DFT results

At the PET-OMAD-S (machine-learned potential) level, an As_Ge center (site 2 of 5) in Sn₂Si₃Ge₅ [Cm, no. 8] (1 in 15) shows a substitution energy of 0.42 eV. Measurements on SrPd2Ge2 (I4/mmm) find a = 4.422, c = 10.131 Å (ThCr2Si2 type, polycrystal, powder X-ray diffraction). According to DFT (PBEsol), SrPd2Ge2 [I4/mmm] has a lattice constant a of 4.360 Å and a lattice constant c of 10.24 Å.